Simulation summary

Compound  Symmetry  System  Functional  Result
wurtzite ZnO  P63mc  oxygen-site vacancy neighboring substitutional lithium on the zinc site  r2SCAN  transition level above valence band (+1/-1) 1.23 eV
GeNb2Te4  P21/c  substitutional fluorine on the tellurium site, site 4e at 0.44 0.24 0.12  r²SCAN+rVV10 with HSE06 band edges  transition level above valence band (0/-1) 0.12 eV; transition level below conduction band (0/-1) 0.12 eV